First-principles data

With SevenNet-l3i5 (machine-learned potential), we obtain for LuYAg6 [#166] a lowest optical phonon at the zone centre (negative if imaginary) of 16.91 cm⁻¹.

Calculations on AgAl5S8 [#216] with GGA-PBE yield a lattice constant a of 10.19 Å, a density of 3.135 g/cm³, a mean distance to the nearest neighbour of 2.362 Å, a shortest distance from Al to its first shell of neighbours of 2.357 Å and a longest distance from Al to its first shell of neighbours of 2.539 Å. Experiment gives Ag0.5Al2.5S4 (alloy, spinel, Fd-3m) a density of 3.26 g/cm³ (X-ray density).

With PET-OMAD-S (machine-learned potential), we obtain for Ca4SnPbO8 [#10] a volume of 13.3 Å³ per atom.

With GGA-PBEsol, we obtain for Pb3SnTi2O9 [#65] a formation energy of -2.05 eV per atom.

Calculations on Al2B3N4P [#8] (pressure: 4.5 GPa) with rev-vdW-DF2 yield a calculated smallest direct gap of 0.843 eV.

Calculations on In3AsSb2 [Imm2] with PBE+rVV10L yield a volume of 33.5 Å³ per atom.

With GGA-PBEsol, we obtain for V4CN3 [#65] a calculated band gap of 0.00 eV.

With PET-OMAD-S (machine-learned potential), we obtain for Cd4S3Se [#12] (biaxially strained by -1% in the (001) plane) an energy relative to the unstrained cell of 1.732 meV/atom and a mean in-plane stress, positive in tension of -1.377 GPa.

Calculations on Co2Pt2SiGe [#6] with PET-OMat-S (machine-learned potential) yield a lowest optical phonon at the zone centre (negative if imaginary) of 62.60 cm⁻¹.

With SevenNet-0 (machine-learned potential), we obtain for WMoC2 [#25] (+1.6% [010] uniaxial strain) a volume of 10.6 Å³ per atom.

Calculations on Li6NBr3 [#225] with SevenNet-l3i5+D3(BJ) (machine-learned potential) yield an energy relative to the I4/m structure of 32.90 meV/atom.

With r²SCAN, we obtain for Hf2VPtSi4 [#6] (-1% [100] uniaxial strain) a longest distance from V to its first shell of neighbours of 3.136 Å and a mean transverse strain of 0.481 %.

Calculations on Sr3ZrSn2O9 [#164] with r²SCAN yield a calculated smallest direct gap of 4.198 eV.

Calculations on ZrRuN2 [#166] (biaxially strained by +2% in the (0001) plane) with PET-OMAD-S+D3(BJ) (machine-learned potential) yield a volume of 10.4 Å³ per atom.

Calculations on La2ScFeO6 [P4/mmm] (at 6 GPa) with GGA-PBE yield a density of states within about 0.2 eV of the Fermi level of 0.390 states/eV per atom and a spin polarisation near the Fermi level of -78.05 %.

Calculations on Mg2GeSiO6 [#146] (biaxially strained by -1% in the (0001) plane) with GGA-PBEsol yield an energy relative to the unstrained cell of 2.970 meV/atom and a mean in-plane stress, positive in tension of -5.093 GPa.

Calculations on Cr2MoCN2 [#38] (pressure: 6 GPa) with GGA-PBEsol yield a volume of 8.5 Å³ per atom.

Calculations on MgCd2ZnTe4 [#8] with GGA-PBEsol yield a mean distance from the Te site to its 4 nearest neighbours of 2.764 Å.

Calculations on HfPtS2Se2 [#6] (applied [010]–[100] shear of +1.5%) with PBE+D3(BJ) yield a mean distance to the nearest neighbour of 2.478 Å, a shortest distance from S to its first shell of neighbours of 2.413 Å and a longest distance from S to its first shell of neighbours of 2.579 Å.

With GGA-PBE, we obtain for Pt4GeSi [#187] a density of 15.64 g/cm³, a mean distance to the nearest neighbour of 2.549 Å, a lattice constant a of 4.159 Å, a lattice constant c of 6.246 Å and a mean distance from the Pt site to its first shell of neighbours of 2.813 Å.

With LDA, we obtain for Zr3TiO8 [#38] (pressure: 8 GPa) a calculated smallest direct gap of 2.788 eV.

Calculations on La2Mn2SiO7 [#18] with PBE+U yield a formation energy of -3.11 eV per atom.

With PET-OMat-S (machine-learned potential), we obtain for In3Ga2AlN6 [#156] a shear modulus (Hill average) of 71.75 GPa, a Young's modulus (Hill average) of 184.0 GPa, an elastic constant C11 of 238.2 GPa, an elastic constant C12 of 91.13 GPa, an elastic constant C13 of 81.57 GPa and an elastic constant C33 of 283.4 GPa.

Calculations on 4H-SiC (biaxially strained by +1.5% in the (0001) plane) with GW (G0W0 from PBE) yield a calculated band gap of 3.06 eV. In the lab, unstrained SiC (4H, P63mc) shows a band gap of 3.3 eV (approximate).